Simulation summary

| formula | case | method | ΔE_sub [eV] |
|---|---|---|---|
| half-Heusler YPtBi | point defect Co_Pt, sublattice concentration 1/8 | SevenNet-l3i5 (machine-learned potential) | 1.67 |